hexagonal ordered GaTe₀.₅Se₀.₅ in P6̄m2, (0001)-plane biaxial strain: +2.4%
functional: LDA
average volume per atom: 27.2 Å³/atom